First-principles data

With r2SCAN+rVV10, we obtain for the sodium oxide (110)/strontium pyroborate (001) interface an interface separation energy of 1.57 J/m², a shortest interatomic distance across the interface of 2.23 Å and an interface dipole Δ of -0.17 eV.
Calculations on the interface between tin(100) and Ti-terminated titanium aluminum carbide 312 (0001) (312 MAX type) with r2SCAN+rVV10 yield a work of interfacial separation per unit area of 3.32 J/m², a W_adh (upper limit 2 × metal surface energy) of 1.19 J/m², an equilibrium contact angle of 0 ° and an interfacial spacing d of 2.34 Å.
With r2SCAN+rVV10, we obtain for the magnesium metavanadate (001)/neodymium niobate (110) interface an interface separation energy of 1.26 J/m², a shortest interatomic distance across the interface of 1.80 Å and an interface dipole Δ of 1.89 eV.
Calculations on the lithium niobate (11-20)/LaCuO₂(11-20) interface with r2SCAN+rVV10 yield an interface separation energy of 1.07 J/m², a shortest interatomic distance across the interface of 2.01 Å and an interface dipole Δ of 1.79 eV.